With ωB97M-V/SMD//B3LYP-D4, we obtain for Ge–Si bond cleavage in Ge(SiH<sub>3</sub>)<sub>3</sub>-SiH<sub>3</sub> (a cluster model of SiGe) by OH⁻ in aqueous solution (reactants plus 3 explicit H2O, etchant conc. 1 M, direct non-adduct route) (remark: this method missed its lab check; ωB97M-V's barriers for Ge and SiGe are far above those from measured etch rates) a gas-phase electronic contribution to the activation free energy at 25 °C of 18.0 kJ/mol, a solvation contribution to the Gibbs free energy of activation (implicit solvent, 25 °C) of 66.5 kJ/mol, a ZPE correction to the activation free energy at 25 °C of -4.6 kJ/mol, a thermal enthalpy term ΔH‡_therm of the Gibbs energy of activation at 25 °C of -0.6 kJ/mol and an entropic barrier −TΔS‡ at 25 °C of 54.4 kJ/mol. Calculations on the (V<sub>Zr</sub> + V<sub>O</sub>) complex in ordered Hf<sub>0.5</sub>Zr<sub>0.5</sub>O<sub>2</sub> in Pc (polar orthorhombic phase, Hf and Zr in alternate (001) planes, charge -3, spin 1/2, on the O site with 1 Hf and 2 Zr at a mean 2.11 Å, about C1 symmetry, nucleus: O with 2 Hf at 2.13 to 2.22 Å and 2 Zr at 2.13 to 2.33 Å, 2.13 Å from the atom with the most spin) with PBEsol on HSE06 geometries yield a ¹⁷O hyperfine coupling (A<sub>xx</sub> + A<sub>yy</sub> + A<sub>zz</sub>)/3 of -12.3 MHz, a ¹⁷O dipolar hyperfine coupling T (A∥ = a<sub>iso</sub> + 2T) of -5.12 MHz, a ¹⁷O quadrupole coupling constant of -1.10 MHz and a Voronoi spin population of the atom of 0.078 electrons. Calculations on the reaction Mo(CO)6 → Mo(CO)5* + CO at a full inhibitor layer of butanoic acid (bound by nPrCOOH + NH2* → C4H7O2* + NH3; 4.3 per nm²), less one molecule per cell, on amorphous Si<sub>3</sub>N<sub>4</sub> with 4.3×10¹⁴ cm⁻² NH<sub>2</sub> and 4.3×10¹⁴ cm⁻² NH (slab cell with a surface area of 1.16 nm²) with r²SCAN+rVV10 (remark: not checked against measurements; its edge-sharing tetrahedra may be unusually reactive; one patch of a glass that a learned potential made; the separated products may be too high; the slab has a lower form) yield an overall energy change of reaction from isolated reactants to isolated products of 0.86 eV. With rev-vdW-DF2, we obtain for Mo–Cl bond cleavage in adsorbed MoCl, leaving Mo* and Cl*, on tetragonal MoSi<sub>2</sub>(112) with Si termination (remark: this method puts whole depositions too far uphill) a reaction energy at infinite separation of the adsorbed species of 0.62 eV. Calculations on an isolated pair of neutral Cs and Re atoms (lowest electronic state found, head-on collision, by centre-of-mass energy) with scalar-relativistic r²SCAN (remark: not checked against measurements) yield a r<sub>min</sub> at 300 eV of 1.018 Å, a r<sub>min</sub> at 1000 eV of 0.761 Å and a r<sub>min</sub> at 3000 eV of 0.561 Å. Calculations on polar orthorhombic (Pca21) ZrO2 with Sc on 6.25% of the cation sites and F on 3.12% of the anion sites (stress-free, one quasi-random Zr30Sc2O62F2 cell, uniform polarization reversal with the polar and spacer layers swapping roles) with r²SCAN+rVV10 yield an anion switching displacement relative to the cations (mean) of 0.564 Å and an effective charge per anion over the polarisation reversal path of -1.93 e. Calculations on hexagonal wurtzite Al<sub>0.67</sub>Sc<sub>0.33</sub>N with a cation-site Ti fraction of 4.17% and an anion-site C fraction of 4.17% (fully relaxed, single Al<sub>30</sub>Sc<sub>16</sub>Ti<sub>2</sub>C<sub>2</sub>N<sub>46</sub> SQS) with r²SCAN+rVV10 (remark: this method missed its lab check) yield a thickness coupling coefficient kt² of 22.7 %. With r²SCAN+rVV10, we obtain for the reaction pyrrole → C4H4N* + H* (by C-H scission, on the surface's metal atoms) on clean (100)-oriented TiN surface (slab cell with a surface area of 1.16 nm²) a q<sub>B</sub>(reacting Ti, TS) from Bader charge analysis of 1.83 e, a q<sub>B</sub>(reacting C, TS) from Bader charge analysis of 0.23 e and a q<sub>B</sub>(reacting H, TS) from Bader charge analysis of -0.25 e. With DFT (r2SCAN), we obtain for interstitial O in amorphous In-Zn oxide (In:Zn = 2:1) (charge -1, with O bonded to In at 2.13 Å, In at 2.23 Å, In at 2.36 Å) (remark: a learned potential made the glass) a QTAIM charge of that O atom of -0.99 e. With DFT (r2SCAN), we obtain for an O atom (bonded to 1 In, 1 Ga and 1 Zn at 1.83 to 2.12 Å) in a-InGaZnO<sub>4</sub> (melt-quench model no. 1, without defects) (remark: such values missed their lab check; a learned potential made the glass) a ¹⁷O QCC (C_Q) of 5.01 MHz and a η<sub>Q</sub> of 0.31. Calculations on a Fe<sub>Ba</sub> center in rhombohedral barium titanate in R3m with r²SCAN with HSE06 band edges (remark: less sure for a partly filled d or f shell; the host's gap is unsure; this method missed its lab check) yield a (+1/+2) thermodynamic transition level above the valence band edge of 1.37 eV, a (+1/+2) thermodynamic transition level below the conduction band edge of 2.59 eV, a (0/+1) thermodynamic transition level above the valence band edge of 2.43 eV and a (0/+1) thermodynamic transition level below the conduction band edge of 1.53 eV. Calculations on a (201)-oriented surface of rhodium silicide in Pnma (outer planes as cut: RhSi/RhSi/Rh/Si at depths of 0.0/1.0/1.3/1.6 Å, axes: 5.6 × 3.1 × 6.4 Å) with RPBE//rev-vdW-DF2 (remark: not checked against measurements) yield an electron work function of 4.5 eV. With LAK + Boltzmann transport with a constant mean free path, we obtain for IrBi2 in P21/c (r2SCAN structure, axes b < a < c) (remark: not checked against measurements; without dispersion, so weakly bound layers or chains may lie too far apart; its Fermi surface is small, so slight doping could change this greatly) a transverse orbital magnetoresistance Δρ/ρ at Bλ = 100 T nm (averaged over three axes) of 5.1 %, a transverse orbital magnetoresistance Δρ/ρ at Bλ = 1000 T nm (averaged over three axes) of 230 %, a relative resistivity change from orbital motion in a longitudinal magnetic field, averaged over three axes at Bℓ = 100 T nm of 1.5 % and a relative resistivity change from orbital motion in a longitudinal magnetic field, averaged over three axes at Bℓ = 1000 T nm of 20 %. With r²SCAN+rVV10, we obtain for epitaxial Pd strained to the in-plane lattice of Au(100) (remark: this method missed its lab check on wetting; this method wrongly makes the bulk metal magnetic) a film growth energy per atom for ML 1 with unstrained bulk metal as the reference (negative sign = wetting) of 0.26 eV, a ΔE per atom for adding monolayer 2 from unstrained bulk metal of 0.06 eV, a ΔE per atom for adding monolayer 3 from unstrained bulk metal of 0.00 eV and a γ(1 ML/substrate) − γ(bare substrate), with μ<sub>metal</sub> = E<sub>bulk</sub> of 0.49 J m⁻². Calculations on the (H<sub>i</sub> + S<sub>O</sub>) complex in monoclinic hafnium oxide in P2<sub>1</sub>/c (charge -1, at a 3-fold site of O, C1 symmetry, local vibrational mode: the 3rd highest of 3) with PBEsol at r²SCAN's lattice yield a harmonic frequency of 883 cm⁻¹. Calculations on surface decomposition of Al(CH<sub>3</sub>O)Cl<sub>2</sub>* to Al(CH<sub>3</sub>O)Cl* + Cl* on the Al termination of Al<sub>3</sub>Ta(110) with harmonic transition-state theory on RPBE//rev-vdW-DF2 yield a log₁₀ of the forward rate constant k<sub>f</sub> (s⁻¹) at 200 °C of 8.2, a log₁₀ of the forward rate constant k<sub>f</sub> (s⁻¹) at 300 °C of 9.1, a log₁₀ of the forward rate constant k<sub>f</sub> (s⁻¹) at 400 °C of 9.7, a log10 of the site-normalized backward rate constant in s⁻¹ at unit coverages, 300 °C of 12.8 and a base-10 logarithm of the reactive sticking coefficient at 300 °C of 0.0.